Computed values

formula & space group & case & functional & substitution energy [eV] \\
\hline
La5Ge2Te & #69 & tin dopant on a germanium site (site 2 of 2), 1 out of 8 & r²SCAN & 0.32 \\